compound	space group	system	theory	remark	volume [A^3/atom]
tetragonal InGa2	No. 139	+2% biaxial strain in the (001) plane	HSE12s	doubtful: the k-mesh, or the interpolation on it, may be too coarse	22.0